Task: estimate the PET-OMAD-S (machine-learned potential) result for tetragonal ZnAgZrC$_2$ [I$\bar{4}$m2, no. 119] (-2.4% equibiaxial strain in (001), other strain components zero).
Answer: wavenumber of the lowest-lying optical phonon at the Brillouin zone centre (negative if imaginary) 60.53 1/cm

Q: What does MACE-MPA-0 (machine-learned potential) give for trigonal AgSbOS [P3m1, no. 156] (remark: doubtful: it relaxed to a cell whose proportions differ from the given one's by over 8%)?
A: The wavenumber of the lowest-lying optical phonon at the Brillouin zone centre (negative if imaginary) is -67.88 1/cm.

Task: estimate the SevenNet-0 (machine-learned potential) result for trigonal Al$_2$GaAsSb$_2$ [P3m1, no. 156] (under biaxial strain of -2.25% in the (0001) plane).
Answer: wavenumber of the lowest-lying optical phonon at the Brillouin zone centre (negative if imaginary) 39.03 1/cm

Task: estimate the r2SCAN meta-GGA result for tetragonal NbP [I4$_1$md, no. 109].
Answer: wavenumber of the lowest-lying optical phonon at the Brillouin zone centre (negative if imaginary) 184.9 1/cm

Q: What does MACE-MPA-0 (machine-learned potential) give for rhombohedral NaHF$_2$ [R$\bar{3}$m, no. 166]?
A: The wavenumber of the lowest-lying optical phonon at the Brillouin zone centre (negative if imaginary) is 147.9 1/cm.

Task: estimate the DFT (PBE) result for PtCu3Sn4 [P2/m].
Answer: wavenumber of the lowest-lying optical phonon at the Brillouin zone centre (negative if imaginary) 40.94 1/cm

Task: estimate the MACE-MPA-0 (machine-learned potential) result for wurtzite CdTe [P6$_3$mc, no. 186].
Answer: wavenumber of the lowest-lying optical phonon at the Brillouin zone centre (negative if imaginary) 27.41 1/cm

Task: estimate the EAM (force field) result for tetragonal Ni$_3$Pt$_2$Fe$_3$ [P4mm, no. 99].
Answer: wavenumber of the lowest-lying optical phonon at the Brillouin zone centre (negative if imaginary) 92.06 1/cm

Task: estimate the DFT-LDA result for rhombohedral GeBi$_2$Te$_4$ [R$\bar{3}$m, no. 166].
Answer: wavenumber of the lowest-lying optical phonon at the Brillouin zone centre (negative if imaginary) 33.62 1/cm

Q: What does DFT (PBE) give for wurtzite InSb [P6$_3$mc, no. 186] (under biaxial strain of +1.6% in the (0001) plane)?
A: The wavenumber of the lowest-lying optical phonon at the Brillouin zone centre (negative if imaginary) is 30.17 1/cm.

Task: estimate the GFN1-xTB (tight binding) result for α-Sn [Fd-3m] (+1.6% uniaxial strain along [001], other dimensions held).
Answer: wavenumber of the lowest-lying optical phonon at the Brillouin zone centre (negative if imaginary) 209.9 1/cm

Task: estimate the PET-MAD-S 1.6 (machine-learned potential) result for CsNa3Se6 [Cm].
Answer: wavenumber of the lowest-lying optical phonon at the Brillouin zone centre (negative if imaginary) 30.60 1/cm

Task: estimate the DFT (PBEsol) result for tetragonal MgKSb [P4/nmm, no. 129].
Answer: wavenumber of the lowest-lying optical phonon at the Brillouin zone centre (negative if imaginary) 75.30 1/cm

Q: What does PBEsol+D3(BJ) give for rhombohedral ordered Ba$_{0.5}$Sr$_{0.5}$O [R$\bar{3}$m, no. 166] (-4.5% equibiaxial strain in (0001), other strain components zero)?
A: The wavenumber of the lowest-lying optical phonon at the Brillouin zone centre (negative if imaginary) is 88.93 1/cm and the relative permittivity ε$_r$ (electronic contribution, averaged over directions) is 4.269.

Q: What does r²SCAN+D3(BJ) give for monoclinic ordered W$_{0.5}$Mo$_{0.5}$SSe [Cm, no. 8]?
A: The wavenumber of the lowest-lying optical phonon at the Brillouin zone centre (negative if imaginary) is 120.0 1/cm, the relative permittivity ε$_r$ (electronic contribution, averaged over directions) is 12.06 and the zero-frequency electronic refractive index (directional average) is 3.472.

Task: estimate the PBE+D3 result for hexagonal GaN (under biaxial strain of -1.5% in the (11$\bar{2}$0) plane).
Answer: wavenumber of the lowest-lying optical phonon at the Brillouin zone centre (negative if imaginary) 130.4 1/cm

Task: estimate the PET-OMat-S (machine-learned potential) result for hexagonal SnHgNi$_2$ [P6mm, no. 183].
Answer: wavenumber of the lowest-lying optical phonon at the Brillouin zone centre (negative if imaginary) 39.84 1/cm

Q: What does PET-OMat-S+D3(BJ) (machine-learned potential) give for rhombohedral MgI$_2$ [R$\bar{3}$m, no. 166] (under biaxial strain of +1.5% in the (0001) plane)?
A: The wavenumber of the lowest-lying optical phonon at the Brillouin zone centre (negative if imaginary) is 62.79 1/cm.

Q: What does PET-OMat-S (machine-learned potential) give for trigonal Al$_3$PAs$_2$ [P3m1, no. 156]?
A: The wavenumber of the lowest-lying optical phonon at the Brillouin zone centre (negative if imaginary) is 65.62 1/cm.

Task: estimate the DFT-LDA result for CdI2-type MgBr2 [P-3m1] (-1% biaxial strain in the (0001) plane) (remark: doubtful).
Answer: wavenumber of the lowest-lying optical phonon at the Brillouin zone centre (negative if imaginary) 102.2 1/cm

Task: estimate the DFT (PBEsol) result for tetragonal Al$_2$NiRu [P4/mmm, no. 123] (under biaxial strain of -1% in the (001) plane).
Answer: wavenumber of the lowest-lying optical phonon at the Brillouin zone centre (negative if imaginary) 172.0 1/cm

Task: estimate the PET-OMat-S+D3(BJ) (machine-learned potential) result for rhombohedral Al$_2$NP [R3m, no. 160] (under uniaxial strain of -1.5% in the [0001] direction).
Answer: wavenumber of the lowest-lying optical phonon at the Brillouin zone centre (negative if imaginary) 148.2 1/cm

Task: estimate the PET-OMat-S (machine-learned potential) result for CsCl-type MnNi (+2% equibiaxial strain in (001), other strain components zero).
Answer: wavenumber of the lowest-lying optical phonon at the Brillouin zone centre (negative if imaginary) 224.4 1/cm

Q: What does PET-OMAD-S (machine-learned potential) give for tetragonal Sr$_2$AgCBr [P4/mmm, no. 123]?
A: The wavenumber of the lowest-lying optical phonon at the Brillouin zone centre (negative if imaginary) is 31.85 1/cm.